| compound | space group | case | functional | remark | result |
|---|---|---|---|---|---|
| Zn(hfac) adsorbed on Ir(111) | - | hfac: hexafluoroacetylacetonate | r²SCAN+rVV10//rev-vdW-DF2 | the same calculation in rev-vdW-DF2 missed its lab check | formation energy (against Zn(s), H2O(g), CH4(g), HF(g) and H2(g)) 7.82 eV |
| one N atom replacing one O atom in amorphous In-Ga-Zn oxide (In:Ga:Zn atomic ratio 3:2:1) | - | average over sites | HSE06 (relaxed in HSE06) | a learned potential made the glass; not checked against measurements, and a related check on crystals missed; the RPA puts such levels lower in energy | transition level below conduction band (+1/-1) 0.91 eV |
| CrB-type TaB | - | - | PBEsol + Boltzmann transport | the same calculation in r2SCAN missed its lab check | phonon-limited resistivity at 673 K (along a) 28.9 μΩ cm; phonon-limited resistivity at 673 K (along b) 20.4 μΩ cm; phonon-limited resistivity at 673 K (along c) 19.4 μΩ cm; phonon-limited resistivity at 673 K (averaged over directions) 22.2 μΩ cm |
| GeBr4 adsorbed on bare Cu(111) | - | coverage 1.14 per nm², reacted: split into GeBr2 (on Cu) and 2 × Br (on Cu), 2 Br-Ge bonds opened | vdW-DF2 | - | shortest bond from adsorbate Ge to surface Cu 2.54 Å |
| S in place of one Mo atom 4.0 Å below the stepped Mo(321) surface | - | - | rev-vdW-DF2 | this method missed its lab check on pure metals | substitution energy (S taken from gaseous H2S minus H2, Mo returned to solid Mo) 1.11 eV |
| reactant complex of the gas-phase reaction Hf(CH3O)3Cp + Si(NH2)4 → Hf(CH3O)2(NH2)Cp + Si(NH2)3(OCH3) | - | singlet; second reactant: a molecular model of an amino group; surface modeled: silicon nitride | PBE0-D3(BJ)//ωB97X-D3(BJ) | not checked against measurements | enthalpy at 298 K relative to the separated reactants -47.1 kJ/mol |
| LuMo6S8 | R-3 | r2SCAN structure | r²SCAN+SOC | - | product ρλ of resistivity and mean free path (constant mean free path, along a) 111 ×10⁻¹⁶ Ω m²; product ρλ of resistivity and mean free path (constant mean free path, along c) 22.4 ×10⁻¹⁶ Ω m²; product ρλ of resistivity and mean free path (constant mean free path, from the conductivity's mean over directions) 47.9 ×10⁻¹⁶ Ω m² |
| single Ru adatom on clean TiC(100) | - | - | RPBE | the same calculation in r2SCAN+rVV10 missed its lab check on metal adatoms | adsorption energy from the free atom (negative if bound) -3.734 eV |